crystal & space group & case & method & remark & result \\
\hline
hexagonal V$_{2}$Al$_{5}$C$_{5}$ & P6$_{3}$/mmc, no. 194 & - & r2SCAN meta-GGA & - & formation energy -0.17 eV/atom \\
hexagonal InGa$_{3}$N$_{4}$ & P6$_{3}$mc, no. 186 & - & r2SCAN meta-GGA & - & formation energy -0.49 eV/atom \\
monoclinic CuSc$_{2}$TeO$_{6}$ & Cm, no. 8 & - & r²SCAN+rVV10 & - & formation energy -2.39 eV/atom \\
rock salt tin arsenide & - & non-spin-polarized & r²SCAN+rVV10 & - & formation energy -0.09 eV/atom \\
monoclinic Y$_{2}$RuO$_{5}$ & C2/m, no. 12 & - & PET-OMat, harmonic, on a structure that the potential relaxed and DFT didn't & - & lowest optical phonon at Γ (negative if imaginary) by a learned potential 112 cm⁻¹; highest phonon at Γ without the LO shift by a learned potential 648 cm⁻¹; lowest phonon among the waves that double the cell (negative if imaginary) by a learned potential 49 cm⁻¹; most imaginary phonon (negative, or 0 if there is none) by a learned potential 0 cm⁻¹; top of the phonon spectrum by a learned potential 665 cm⁻¹; mean phonon frequency by a learned potential 323 cm⁻¹ \\
orthorhombic V$_{2}$Au$_{3}$P$_{3}$ & Pmmn, no. 59 & - & r²SCAN+rVV10 & the magnetic order is undecided & net magnetic moment 0.04 μB/atom \\
hexagonal Mn$_{2}$BN & P6$_{3}$/mmc, no. 194 & - & r2SCAN meta-GGA & - & bulk modulus 180 GPa \\
Li3NbO4 & I-43m & - & HSE06 hybrid DFT & - & computed band gap 5.51 eV \\
triclinic PdTe$_{7}$O$_{15}$ & P1, no. 1 & - & HSE06+D3 & - & density 6.27 g/cm³; energy above competing phases 51 meV/atom \\
monoclinic AuGeSe$_{3}$ & C2/m, no. 12 & - & r²SCAN+rVV10 & - & computed band gap 0.00 eV \\
Tb2FeCoC2 & P42/mcm & - & r2SCAN meta-GGA & 4f moments left out & largest atomic moment 1.91 μB; magnetisation 0.00 T; size of the spin polarisation at Fermi level 0.00 %; lead of parallel spins over the best other order -130 meV per magnetic atom \\
trigonal V$_{9}$GaSn$_{2}$ & P$\bar{3}$c1, no. 165 & double counting: fixed, bands: pbesol, kelvin: 600 & PBEsol+DMFT at 600 K with a fixed double counting, paramagnetic & - & paramagnet's gap by DMFT 0.0 eV; mass enhancement by DMFT 1.45; electronic heat capacity coefficient γ by DMFT, per formula unit 79.0 mJ/(mol K²); paramagnet's largest lasting local moment along one axis by DMFT 0.50 μB; largest instantaneous local moment along one axis by DMFT 1.99 μB \\
orthorhombic AlBSF$_{4}$ & Fmm2, no. 42 & - & r²SCAN+rVV10 & - & net magnetic moment 0.00 μB/atom \\
monoclinic scandium thiophosphate & C2/m, no. 12 & - & HSE06 hybrid DFT & - & computed least direct gap 2.52 eV \\
Y2ZnAs2Se & P63mc & - & r²SCAN+rVV10 & - & formation energy -1.48 eV/atom \\
Na2Mg3F8 & C2/m & - & HSE06 hybrid DFT & - & computed band gap 9.01 eV \\